First-principles data

Na2AuSn in F-43m
functional: WC
DOS near EF (about ±0.4 eV): 0.332 states/eV per atom